crystal  symmetry  case  functional  remark  result
hcp-Ru STGB (11-21)[1-100] with Mg solute  -  solute coverage of one atom per 0.84 nm²  RPBE  only its sign in r2SCAN was checked against measurements  ΔW_sep per solute atom (Rice-Wang), as-cleaved solute site, negative for embrittlement -1.08 eV
WSi2  I4/mmm, no. 139  randomly distributed substitutional Si on W sites, 10% of W sites, equivalent to 3.2 per 100 total lattice sites  DFT (PBEsol)  -  root-mean-square displacement of atoms from their ideal lattice positions 0.09 Å; largest principal strain against the perfect crystal at equal volume (in any cell, uncertain by up to 2 points) 0.6 %
amorphous SiO2 surface with an OH density of 4.1 nm⁻²  -  reaction O-H* + Hf(MeCp)2Me(OMe) → O-Hf(MeCp)2Me* + MeOH (Hf(MeCp)2Me(OMe) = methoxo(methyl)bis(methylcyclopentadienyl)hafnium) at a full inhibitor layer of (dimethylamino)trimethylsilane (bound by SiMe3(NMe2) + H* → SiC3H9* + C2H7N; 2.8 per nm²), surface cell area 1.45 nm²  optB88-vdW//r²SCAN+rVV10  not checked against measurements; one patch of a glass that a learned potential made; the slab has a lower form  reaction energy from the separated reactants to the separated products 1.49 eV
hydrogenated amorphous silicon nitride (SiN:H) with 20% H (modelled as Si44N62H26)  -  reaction Si-H + H2S → Si-SH + H2 of one molecule with one Si-H bond, at one 1.48 Å bond picked for a low product, with the attacked Si bonded to 1 H and 3 N, and the leaving H to 1 Si  r²SCAN on r²SCAN+rVV10 geometries  not checked against measurements; the glass is a bond-switching model  encounter complex energy relative to the infinitely separated molecule and glass -0.35 eV
monoclinic HfO2  P21/c  Ti on Hf's site next to a vacancy of O, charge -2, spin 1, on the O site with 4 Hf at a mean 2.20 Å, about C1 symmetry, nucleus: Hf with 7 O at 2.07 to 2.26 Å, 3.39 Å from the atom with the most spin  PBEsol on HSE06 geometries  -  N↑ − N↓ in the atom's Voronoi cell 0.026 electrons
ZnO (P63mc) at a doping level of 2.6×10²¹ cm⁻³ (6.25% substitution of Zn by Sn)  -  regularly spaced neutral dopants, constrained to the pristine r2SCAN cell, no SO coupling  HSE06 on r²SCAN geometries  not checked against measurements; the conduction band edge is ill-defined  ΔE of the lowest split CBM level (doped minus undoped) -1.546 eV; spectral weight of the lowest level of the split conduction band edge 59 %; doping-induced shift of the second-lowest level of the split conduction band edge 1.251 eV; fraction of conduction-band-edge spectral weight in the second lowest of the split levels 37 %
BC adsorbed on the Mo (110) facet  -  -  r²SCAN+rVV10//rev-vdW-DF2  the same calculation in rev-vdW-DF2 missed its lab check  formation energy referenced to gas-phase BH3, CH4 and H2 -0.51 eV
Ir  Fm-3m, no. 225  freestanding (100) thin film (t = 0.39 nm), 2 monolayers, 300 K, transport along [011]  PBEsol on rescaled r²SCAN geometries  not checked against measurements; the relaxation wasn't fully converged; functionals differ widely on its moments  ballistic conductance per unit width 12.3 G₀/nm; G_ballistic/A 2.48 ×10¹⁵ S/m²; specific ballistic conductance (G/A) divided by its bulk value 1.21; σ/σ_bulk (same constant τ) 0.715
bare Al(111) surface  -  surface Al atom (bonded to 9 Al, and to Mo of the adsorbate; 1.5 Å below the adsorbate-free surface's top heavy atom) beside the adsorbed product of the step MoCl4* → MoCl3* + Cl* (earlier: MoCl5 dissociates at its bond to Cl), adsorbate coverage of 0.91 per nm²  r²SCAN+rVV10  the product may have lower forms  shortest Al–Al bond 2.74 Å; maximum Al–Al bond length 3.00 Å; distance from surface Al to the bonded Mo atom of the adsorbate 2.82 Å
monoclinic ZrO2  P21/c  P on Zr's site  HSE06 hybrid DFT  the host's gap may be too narrow; this method missed its lab check  (+/-) level relative to the valence band maximum 3.30 eV; (+/-) level's depth below the conduction band minimum 1.97 eV
gaseous In(dmp)  -  name: (3-dimethylaminopropyl)indium  binary-encounter-Bethe (BEB) theory on Hartree-Fock orbitals with an ωB97M-V threshold  not checked against measurements  electron-impact ionization rate constant (Maxwellian EEDF, T_e = 2 eV) 1.8e-15 m³/s; electron-impact ionization rate constant (Maxwellian EEDF, T_e = 3 eV) 8.4e-15 m³/s; electron-impact ionization rate constant (Maxwellian EEDF, T_e = 5 eV) 3.7e-14 m³/s; electron-impact ionization rate constant (Maxwellian EEDF, T_e = 10 eV) 1.5e-13 m³/s
electron-induced dipolar dissociation of gaseous Nb(NH2)2 into Nb(NH2)⁺ and NH2⁻  -  -  ωB97M-V//ωB97X-D3(BJ)  not checked against measurements  thermochemical threshold at 0 K 9.78 eV